Computed values

Formula  Case  Functional  Remark  Log10 of the uptake rate on Mo(110) over that on Si3N4 (250 °C)
clean Mo(110) vs. a-Si3N4, σ(NH2) = 4.3 nm⁻², σ(NH) = 4.3 nm⁻²  initial uptake of MoCl5 after the inhibitor HCOOH (100 Pa; a layer with a one-molecule gap in each cell wherever it stays), precursor partial pressure 10 Pa  transition-state theory on optB88-vdW//r²SCAN+rVV10 (no better than guessing on published processes)  r2SCAN+rVV10 missed its lab check on sticking probabilities; first steps on ideal surfaces, not a film's selectivity; one patch of a glass that a learned potential made; the slab has a lower form; this approach missed its lab check on selectivity; uptake on Si3N4 may be too low  4.0